DFT results

Ca on Hf's site next to interstitial Li in monoclinic HfO2 [P21/c] (charge 0, spin 1/2, about C1 symmetry, nucleus: Ca with 7 O at 2.21 to 2.41 Å and 1 Li at 2.34 Å, part of the defect, 2.36 Å from the atom with the most spin) was studied in PBEsol on HSE06 geometries (remark: this charge is never the stable one), where its calcium-43 NQCC equals -2.02 MHz and its Voronoi atomic spin population ρ equals 0.008 electrons.